Relaxed structures from a DFT study of the reaction SiH3(NiPr2) → SiH3* + NiPr2* (dissociative adsorption) on bare GaAs(110)

They can include metastable forms and reference structures, such as a clean host or a free molecule. Learned potentials proposed many of the starting structures, and made any amorphous part.

A slab (As30C6Ga30H17NSi), relaxed in r2SCAN+rVV10 with the first 24 atoms held:
85
Lattice="11.9803 0 0 0 11.2952 0 0 0 27.5" pbc="T T F"
As 1.997 1.584 6
As 5.99 1.583 6
As 9.984 1.584 6
As 1.997 7.231 6
As 5.99 7.231 6
As 9.984 7.231 6
Ga 0 0.397 6.671
Ga 3.993 0.396 6.671
Ga 7.987 0.396 6.671
Ga 0 6.044 6.671
Ga 3.993 6.044 6.671
Ga 7.987 6.044 6.671
Ga 1.996 2.787 8.159
Ga 5.99 2.787 8.159
Ga 9.984 2.787 8.159
As 0 4.211 8.239
As 3.993 4.21 8.239
As 7.987 4.21 8.239
Ga 1.997 8.434 8.158
Ga 5.99 8.434 8.159
Ga 9.984 8.434 8.158
As 0 9.858 8.238
As 3.993 9.858 8.238
As 7.987 9.858 8.238
Ga 3.998 0.003 10.227
Ga 7.985 -0.001 10.233
As 1.996 1.429 10.225
As 5.991 1.438 10.234
As 9.983 1.434 10.234
Ga 3.995 5.644 10.235
Ga 7.988 5.641 10.235
Ga 11.979 5.642 10.24
As 1.996 7.075 10.226
As 5.993 7.077 10.233
As 9.982 7.075 10.229
Ga 11.977 11.292 10.231
As 0 4.225 12.235
As 3.99 4.213 12.234
As 7.991 4.211 12.237
As 11.977 9.843 12.214
As 3.996 9.852 12.21
As 7.991 9.86 12.225
Ga 1.987 2.795 12.284
Ga 5.989 2.795 12.306
Ga 9.995 2.792 12.305
Ga 2 8.429 12.291
Ga 5.995 8.437 12.301
Ga 9.979 8.422 12.302
Ga 4.005 0.387 13.77
Ga 7.987 0.399 13.792
Ga 11.974 0.379 13.773
Ga 7.99 6.05 13.801
Ga 3.988 6.052 13.8
Ga 11.978 5.952 13.942
As 1.999 1.56 14.421
As 2.002 7.257 14.44
As 5.987 1.583 14.466
As 9.991 1.578 14.465
As 5.989 7.235 14.463
As 9.974 7.248 14.46
H 0.007 4.817 15.496
H 2.969 4.14 15.885
H 4.385 4.857 16.693
C 3.44 4.331 16.854
H 0.882 1.986 16.971
Si 11.892 5.183 17.008
H 11.948 6.659 17.014
H 2.335 6.109 17.233
H 3.677 3.359 17.293
H 10.572 4.653 17.41
C 2.516 5.156 17.747
H 11.332 2.407 17.757
C 0.402 2.164 17.935
N 1.189 4.529 17.911
H 0.43 1.237 18.511
C 1.11 3.281 18.693
H 2.141 2.958 18.863
H 4.106 6.019 18.92
C 3.169 5.485 19.086
H 3.401 4.581 19.654
H 2.515 6.114 19.692
H 11.39 3.823 19.913
C 0.452 3.524 20.049
H 0.962 4.314 20.599
H 0.464 2.614 20.654

A slab (As30C6Ga30H17NSi), relaxed in r2SCAN+rVV10 with the first 24 atoms held:
85
Lattice="11.9803 0 0 0 11.2952 0 0 0 27.5" pbc="T T F"
As 1.997 1.584 6
As 5.99 1.583 6
As 9.984 1.584 6
As 1.997 7.231 6
As 5.99 7.231 6
As 9.984 7.231 6
Ga 0 0.397 6.671
Ga 3.993 0.396 6.671
Ga 7.987 0.396 6.671
Ga 0 6.044 6.671
Ga 3.993 6.044 6.671
Ga 7.987 6.044 6.671
Ga 1.996 2.787 8.159
Ga 5.99 2.787 8.159
Ga 9.984 2.787 8.159
As 0 4.211 8.239
As 3.993 4.21 8.239
As 7.987 4.21 8.239
Ga 1.997 8.434 8.158
Ga 5.99 8.434 8.159
Ga 9.984 8.434 8.158
As 0 9.858 8.238
As 3.993 9.858 8.238
As 7.987 9.858 8.238
As 1.996 1.428 10.229
As 5.99 1.434 10.234
As 9.983 1.43 10.23
Ga -0.001 5.649 10.229
Ga 3.992 5.646 10.235
Ga 7.988 5.644 10.234
As 1.996 7.08 10.231
As 5.992 7.078 10.232
As 9.982 7.081 10.233
Ga 3.995 11.294 10.231
Ga 7.986 11.293 10.232
Ga 11.978 11.289 10.234
As 0 4.224 12.208
As 3.988 4.211 12.234
As 7.989 4.213 12.234
As 3.99 9.848 12.216
As 11.976 9.848 12.226
As 7.993 9.861 12.226
Ga 1.984 2.793 12.29
Ga 5.989 2.795 12.302
Ga 9.994 2.796 12.292
Ga 1.991 8.422 12.31
Ga 5.996 8.441 12.299
Ga 9.982 8.42 12.315
Ga 4.002 0.385 13.773
Ga 7.985 0.403 13.789
Ga 11.972 0.389 13.785
Ga 3.988 6.054 13.793
Ga 7.99 6.05 13.803
Ga 11.976 5.93 13.931
As 2 1.563 14.439
As 5.984 1.584 14.464
As 9.985 1.592 14.458
As 1.992 7.234 14.458
As 5.989 7.24 14.456
As 9.983 7.231 14.467
H 0.029 4.697 15.338
H 2.53 3.616 16.454
H 3.809 5.767 16.546
H 0.124 2.857 16.795
Si 0.064 4.332 16.848
H 4.746 4.313 16.924
H 0.049 7.209 17.08
C 3.937 4.96 17.271
C 2.67 4.129 17.416
H 10.753 4.833 17.357
N 1.44 4.944 17.63
H 2.381 6.788 17.871
C 0.302 7.086 18.136
H 3.679 2.39 18.202
H 4.254 5.41 18.215
C 1.55 6.235 18.325
H 1.942 2.417 18.528
C 2.839 3.036 18.469
H 0.482 8.081 18.546
H 11.421 6.663 18.656
H 3.031 3.455 19.457
C 1.842 6.061 19.815
H 2.788 5.549 19.988
H 1.048 5.478 20.288
H 1.896 7.036 20.304

A slab (As30C6Ga30H17NSi), relaxed in r2SCAN+rVV10 with the first 24 atoms held:
85
Lattice="11.9803 0 0 0 11.2952 0 0 0 27.5" pbc="T T F"
As 1.997 1.584 6
As 5.99 1.583 6
As 9.984 1.584 6
As 1.997 7.231 6
As 5.99 7.231 6
As 9.984 7.231 6
Ga 0 0.397 6.671
Ga 3.993 0.396 6.671
Ga 7.987 0.396 6.671
Ga 0 6.044 6.671
Ga 3.993 6.044 6.671
Ga 7.987 6.044 6.671
Ga 1.996 2.787 8.159
Ga 5.99 2.787 8.159
Ga 9.984 2.787 8.159
As 0 4.211 8.239
As 3.993 4.21 8.239
As 7.987 4.21 8.239
Ga 1.997 8.434 8.158
Ga 5.99 8.434 8.159
Ga 9.984 8.434 8.158
As 0 9.858 8.238
As 3.993 9.858 8.238
As 7.987 9.858 8.238
As 1.995 1.427 10.23
As 5.992 1.427 10.229
As 9.984 1.433 10.233
Ga 0 5.646 10.235
Ga 7.986 5.646 10.234
Ga 3.994 5.654 10.221
As 1.995 7.081 10.229
As 5.992 7.083 10.233
As 9.982 7.081 10.236
Ga 3.994 11.289 10.235
Ga 7.99 11.291 10.234
Ga 11.979 11.29 10.234
As 0.003 4.211 12.232
As 3.994 4.22 12.188
As 7.983 4.213 12.233
As 0.006 9.854 12.228
As 3.993 9.851 12.23
As 7.981 9.862 12.232
Ga 2.008 2.793 12.291
Ga 5.978 2.794 12.288
Ga 9.982 2.794 12.301
Ga 2.001 8.421 12.309
Ga 5.989 8.425 12.315
Ga 9.982 8.443 12.307
Ga 3.988 0.395 13.788
Ga 7.985 0.408 13.792
Ga 11.976 0.399 13.784
Ga 0.002 6.049 13.798
Ga 7.985 6.047 13.805
Ga 4.001 5.912 13.921
As 1.994 1.586 14.455
As 5.98 1.593 14.456
As 9.984 1.591 14.465
As 2.006 7.219 14.451
As 5.986 7.226 14.461
As 9.985 7.233 14.467
H 4.008 4.594 15.255
H 1.651 4.555 16.186
Si 4.316 4.41 16.768
H 5.786 4.535 16.857
H 3.844 3.03 16.999
H 3.412 8.246 17.008
C 1.399 4.59 17.251
H 0.325 4.769 17.325
H 5.316 6.745 17.46
H 1.796 6.65 17.576
H 1.601 3.606 17.68
N 3.6 5.611 17.732
C 2.151 5.696 17.984
C 3.804 8.101 18.016
C 4.471 6.74 18.158
H 4.546 8.878 18.208
H 2.989 8.241 18.729
C 1.805 5.648 19.471
H 0.72 5.642 19.599
H 5.568 5.565 19.609
C 5.057 6.527 19.553
H 5.783 7.312 19.777
H 2.212 4.742 19.925
H 2.196 6.508 20.012
H 4.289 6.547 20.327

A slab (As30C6Ga30H17NSi), relaxed in r2SCAN+rVV10 with the first 24 atoms held:
85
Lattice="11.9803 0 0 0 11.2952 0 0 0 27.5" pbc="T T F"
As 1.997 1.584 6
As 5.99 1.583 6.001
As 9.984 1.584 6
As 1.997 7.231 6
As 5.99 7.231 6
As 9.984 7.231 6
Ga 0 0.397 6.671
Ga 3.993 0.396 6.671
Ga 7.987 0.396 6.671
Ga 0 6.044 6.671
Ga 3.993 6.044 6.671
Ga 7.987 6.044 6.671
Ga 1.996 2.787 8.159
Ga 5.99 2.787 8.159
Ga 9.984 2.787 8.159
As 0 4.211 8.239
As 3.993 4.21 8.238
As 7.987 4.21 8.238
Ga 1.997 8.434 8.158
Ga 5.99 8.434 8.159
Ga 9.984 8.434 8.158
As 0 9.858 8.238
As 3.994 9.858 8.238
As 7.987 9.858 8.238
As 1.995 1.427 10.227
As 5.991 1.429 10.231
As 9.984 1.433 10.233
Ga 0.001 5.646 10.235
Ga 7.987 5.645 10.233
Ga 3.993 5.65 10.226
As 1.996 7.082 10.234
As 5.991 7.079 10.228
As 9.984 7.08 10.234
Ga 3.994 11.29 10.234
Ga 7.988 11.292 10.233
Ga 11.978 11.291 10.232
As 0.004 4.213 12.233
As 3.992 4.223 12.203
As 7.984 4.21 12.23
As 0.005 9.856 12.227
As 3.995 9.851 12.227
As 7.981 9.855 12.226
Ga 2.008 2.795 12.285
Ga 5.978 2.795 12.294
Ga 9.985 2.794 12.299
Ga 1.999 8.425 12.315
Ga 5.988 8.42 12.306
Ga 9.983 8.44 12.304
Ga 3.999 0.393 13.786
Ga 7.989 0.398 13.785
Ga 11.974 0.401 13.783
Ga 0.003 6.049 13.805
Ga 7.986 6.044 13.798
Ga 3.989 5.92 13.933
As 2 1.583 14.443
As 5.988 7.225 14.449
As 5.991 1.587 14.458
As 9.982 1.59 14.463
As 1.999 7.231 14.463
As 9.982 7.232 14.464
H 4.003 4.674 15.346
H 1.969 4.43 16.583
Si 3.43 4.268 16.735
H 3.898 2.872 16.856
H 4.311 7.744 16.941
H 6.261 3.984 16.994
H 6.494 5.742 17.032
C 6.422 4.846 17.652
H 2.362 6.478 17.767
N 3.993 5.237 18.006
C 4.062 7.734 18.003
H 7.378 4.693 18.156
H 3.467 8.622 18.222
C 3.279 6.476 18.368
H 4.991 7.81 18.571
C 5.29 4.982 18.667
H 5.033 2.858 19.016
H 5.502 5.861 19.281
C 5.218 3.769 19.59
C 2.869 6.472 19.838
H 6.159 3.639 20.129
H 2.27 5.59 20.07
H 2.282 7.362 20.069
H 4.414 3.883 20.318
H 3.742 6.475 20.495

A slab (As30C6Ga30H17NSi), relaxed in r2SCAN+rVV10 with the first 24 atoms held:
85
Lattice="11.9803 0 0 0 11.2952 0 0 0 27.5" pbc="T T F"
As 1.997 1.584 6
As 5.99 1.583 6
As 9.984 1.584 6
As 1.997 7.231 6
As 5.99 7.231 6
As 9.984 7.231 6
Ga 0 0.397 6.671
Ga 3.993 0.396 6.671
Ga 7.987 0.396 6.671
Ga 0 6.044 6.671
Ga 3.993 6.044 6.671
Ga 7.987 6.044 6.671
Ga 1.996 2.787 8.159
Ga 5.99 2.787 8.159
Ga 9.984 2.787 8.159
As 0 4.211 8.239
As 3.993 4.21 8.239
As 7.987 4.21 8.239
Ga 1.997 8.434 8.158
Ga 5.99 8.434 8.159
Ga 9.984 8.434 8.158
As 0 9.858 8.238
As 3.993 9.858 8.238
As 7.987 9.858 8.238
Ga 0.003 0.025 10.216
Ga 3.997 0.021 10.219
Ga 7.991 0.012 10.222
As 9.982 1.449 10.232
As 2.004 1.461 10.244
As 5.995 1.452 10.24
Ga 7.979 5.618 10.249
Ga 11.969 5.631 10.236
As 2.006 7.031 10.188
As 5.985 7.046 10.204
As 9.973 7.054 10.224
Ga 4.006 5.592 10.302
As 0.004 4.191 12.237
Ga 5.993 8.402 12.24
Ga 2.006 8.465 12.154
As 4.011 9.844 12.18
As 7.979 9.845 12.182
As 11.965 9.832 12.164
Ga 2.052 2.804 12.34
Ga 5.95 2.797 12.328
Ga 9.968 2.782 12.321
As 7.973 4.219 12.277
Ga 9.971 8.425 12.269
As 4.01 4.289 12.394
Ga 11.945 0.333 13.75
Ga 3.989 0.349 13.775
Ga 7.975 0.356 13.768
Ga 11.85 6.017 13.787
Ga 7.984 6.087 13.825
As 2.061 7.009 14.14
As 1.96 1.485 14.418
Ga 4.306 5.726 14.45
As 6.075 7.388 14.435
As 5.986 1.527 14.455
As 9.973 1.535 14.458
As 9.971 7.288 14.489
H 0.642 9.542 15.466
H 2.73 3.757 15.554
H 3.04 9.511 15.749
Si 1.811 8.67 15.773
N 4.213 5.02 16.163
H 6.771 4.147 16.279
C 3.131 4.102 16.516
H 4.373 2.331 16.732
H 5.688 6.333 16.709
H 1.642 5.674 16.758
C 5.239 5.425 17.128
H 1.639 8.087 17.125
H 1.09 4.058 17.227
C 1.942 4.745 17.245
C 3.572 2.845 17.263
C 6.399 4.431 17.268
H 2.725 2.161 17.353
H 6.109 3.514 17.781
H 7.218 4.888 17.829
H 3.918 3.075 18.272
H 2.165 4.969 18.289
H 3.924 6.607 18.39
C 4.702 5.85 18.496
H 4.293 5.012 19.062
H 5.516 6.277 19.086

A slab (As30C6Ga30H17NSi), relaxed in r2SCAN+rVV10 with the first 24 atoms held:
85
Lattice="11.9803 0 0 0 11.2952 0 0 0 27.5" pbc="T T F"
As 1.997 1.584 6
As 5.99 1.583 6
As 9.984 1.584 6
As 1.997 7.231 6
As 5.99 7.231 6
As 9.984 7.231 6
Ga 0 0.397 6.671
Ga 3.993 0.396 6.671
Ga 7.987 0.396 6.671
Ga 0 6.044 6.671
Ga 3.993 6.044 6.671
Ga 7.987 6.044 6.671
Ga 1.996 2.787 8.159
Ga 5.99 2.787 8.159
Ga 9.984 2.787 8.159
As 0 4.211 8.239
As 3.993 4.21 8.239
As 7.987 4.21 8.239
Ga 1.997 8.434 8.158
Ga 5.99 8.434 8.159
Ga 9.984 8.434 8.158
As 0 9.858 8.238
As 3.993 9.858 8.238
As 7.987 9.858 8.238
Ga 3.999 0.021 10.22
Ga 7.978 0.004 10.227
Ga 11.974 0.036 10.207
As 9.967 1.445 10.23
As 2.002 1.459 10.247
As 5.989 1.456 10.24
Ga 7.982 5.622 10.249
Ga 11.975 5.63 10.236
As 2.012 7.03 10.186
As 5.99 7.054 10.215
As 9.981 7.055 10.224
Ga 4.017 5.593 10.3
Ga 1.996 8.509 12.114
As 0.007 4.175 12.229
As 4.023 9.843 12.186
As 7.976 9.821 12.186
As 11.96 9.866 12.159
Ga 2.074 2.806 12.343
Ga 5.95 2.809 12.325
Ga 9.969 2.773 12.32
As 7.975 4.217 12.272
Ga 5.987 8.369 12.289
Ga 9.978 8.426 12.269
As 4.003 4.307 12.393
Ga 8.023 0.341 13.752
Ga 0.029 0.352 13.778
Ga 4.019 0.358 13.769
Ga 11.784 5.989 13.775
Ga 7.921 6.073 13.832
As 1.946 7.096 14.122
As 6.032 1.504 14.425
As 2.024 1.527 14.452
As 10.004 1.532 14.46
Ga 4.077 5.766 14.475
As 5.987 7.314 14.481
As 9.924 7.277 14.484
H 0.559 9.709 15.3
H 5.542 3.913 15.743
Si 1.535 8.692 15.792
H 1.341 3.915 16.126
N 3.845 4.979 16.148
H 2.812 9.381 16.109
H 2.225 6.167 16.506
C 4.993 4.216 16.646
H 3.928 2.325 16.749
C 2.721 5.332 17.011
H 0.976 8.066 17.013
C 1.635 4.256 17.121
H 6.196 5.988 17.071
C 4.612 2.918 17.356
H 5.51 2.325 17.545
H 6.949 4.456 17.539
C 6.002 5.003 17.5
H 0.754 4.665 17.626
H 1.967 3.38 17.68
H 4.138 3.116 18.319
H 3.825 6.684 18.309
C 3.096 5.877 18.391
H 5.662 5.14 18.526
H 2.201 6.268 18.88
H 3.509 5.104 19.04

A slab (As30C6Ga30H17NSi), relaxed in r2SCAN+rVV10 with the first 24 atoms held:
85
Lattice="11.9803 0 0 0 11.2952 0 0 0 27.5" pbc="T T F"
As 1.997 1.584 6
As 5.99 1.583 6
As 9.984 1.584 6
As 1.997 7.231 6
As 5.99 7.231 6
As 9.984 7.231 6
Ga 0 0.397 6.671
Ga 3.993 0.396 6.671
Ga 7.987 0.396 6.671
Ga 0 6.044 6.671
Ga 3.993 6.044 6.671
Ga 7.987 6.044 6.671
Ga 1.996 2.787 8.159
Ga 5.99 2.787 8.159
Ga 9.984 2.787 8.159
As 0 4.211 8.239
As 3.993 4.21 8.239
As 7.987 4.21 8.239
Ga 1.997 8.434 8.158
Ga 5.99 8.434 8.159
Ga 9.984 8.434 8.158
As 0 9.858 8.238
As 3.993 9.858 8.238
As 7.987 9.858 8.238
Ga 4.007 0.028 10.211
Ga 11.972 0.028 10.213
As 9.968 1.442 10.233
As 1.999 1.451 10.243
As 5.995 1.459 10.237
Ga 7.983 5.624 10.248
Ga 11.975 5.632 10.236
As 2.011 7.036 10.183
As 5.987 7.049 10.214
As 9.981 7.059 10.227
Ga 7.977 11.291 10.235
Ga 4.009 5.593 10.301
Ga 2.02 8.523 12.107
As 0.011 4.181 12.23
As 7.968 9.82 12.204
As 4.041 9.854 12.172
As 11.968 9.861 12.174
Ga 2.069 2.79 12.337
Ga 5.943 2.817 12.316
Ga 9.971 2.781 12.317
As 7.974 4.217 12.27
Ga 5.979 8.353 12.294
Ga 9.977 8.431 12.275
As 3.99 4.298 12.392
Ga 0.025 0.356 13.781
Ga 4.033 0.353 13.768
Ga 8.013 0.355 13.761
Ga 11.809 6.018 13.761
Ga 7.926 6.066 13.837
As 2 7.095 14.084
As 6.026 1.536 14.428
As 2.033 1.504 14.454
As 10.004 1.54 14.459
Ga 4.074 5.7 14.525
As 5.969 7.283 14.483
As 9.929 7.276 14.485
H 1.592 4.254 15.181
H 0.6 9.601 15.449
Si 1.711 8.667 15.792
H 2.967 9.452 15.917
H 6.018 4.585 15.966
C 1.512 4.549 16.229
N 3.984 4.918 16.225
H 1.161 5.581 16.302
H 0.758 3.907 16.691
C 5.315 4.639 16.812
H 5.03 2.48 16.902
C 2.837 4.379 16.959
H 2.978 3.296 17.086
H 1.398 8.003 17.079
H 5.73 6.73 17.255
C 5.421 3.288 17.519
H 6.473 3.073 17.717
C 5.826 5.755 17.733
H 6.882 5.594 17.967
H 2.599 6.083 18.276
C 2.671 4.995 18.355
H 4.898 3.282 18.476
H 5.276 5.785 18.674
H 1.757 4.619 18.82
H 3.499 4.758 19.019

A slab (As30C6Ga30H17NSi), relaxed in r2SCAN+rVV10 with the first 24 atoms held:
85
Lattice="11.9803 0 0 0 11.2952 0 0 0 27.5" pbc="T T F"
As 1.997 1.584 6
As 5.99 1.583 6.001
As 9.984 1.584 6
As 1.997 7.231 6
As 5.99 7.231 6
As 9.984 7.231 6
Ga 0 0.397 6.671
Ga 3.993 0.396 6.671
Ga 7.987 0.396 6.671
Ga 0 6.044 6.671
Ga 3.993 6.044 6.671
Ga 7.987 6.044 6.671
Ga 1.996 2.787 8.159
Ga 5.99 2.787 8.159
Ga 9.984 2.787 8.159
As 0 4.211 8.239
As 3.993 4.21 8.238
As 7.987 4.21 8.238
Ga 1.997 8.434 8.158
Ga 5.99 8.434 8.159
Ga 9.984 8.434 8.158
As 0 9.858 8.238
As 3.994 9.858 8.238
As 7.987 9.858 8.238
Ga 0.004 0.027 10.211
Ga 3.996 0.022 10.218
Ga 7.989 0.013 10.224
As 9.982 1.446 10.23
As 2.006 1.464 10.241
As 5.992 1.456 10.244
Ga 7.98 5.617 10.246
Ga 11.97 5.632 10.237
As 2.008 7.03 10.191
As 5.985 7.043 10.2
As 9.972 7.053 10.223
Ga 4.007 5.589 10.312
As 11.963 9.828 12.15
As 0.008 4.191 12.237
Ga 5.987 8.4 12.231
Ga 2.005 8.464 12.157
As 4.01 9.845 12.18
As 7.974 9.845 12.184
Ga 2.058 2.808 12.336
Ga 5.945 2.802 12.336
Ga 9.975 2.776 12.32
As 7.978 4.207 12.267
Ga 9.968 8.427 12.266
As 4.009 4.302 12.423
Ga 11.946 0.321 13.74
Ga 3.995 0.352 13.773
Ga 7.973 0.357 13.772
Ga 11.856 6.02 13.784
Ga 7.996 6.08 13.797
As 2.057 7.025 14.16
As 1.958 1.478 14.399
As 6.085 7.373 14.415
As 5.988 1.534 14.466
As 9.977 1.528 14.456
Ga 4.309 5.724 14.515
As 9.972 7.285 14.484
H 0.598 9.6 15.356
H 2.521 3.867 15.553
Si 1.718 8.703 15.763
H 2.962 9.517 15.84
N 4.129 4.978 16.205
C 2.974 4.134 16.516
H 6.882 5.614 16.479
H 4.141 2.306 16.623
H 1.563 5.759 16.857
H 6.49 3.965 16.993
H 5.134 7.534 16.977
H 1.407 8.142 17.099
C 3.373 2.824 17.2
H 2.506 2.169 17.294
C 1.892 4.838 17.341
C 6.389 5.02 17.253
C 4.914 5.4 17.375
H 1.025 4.184 17.463
C 4.733 6.873 17.747
H 3.675 7.104 17.883
H 3.761 2.999 18.206
H 4.523 4.825 18.22
H 6.918 5.208 18.191
H 2.256 5.093 18.339
H 5.254 7.101 18.681
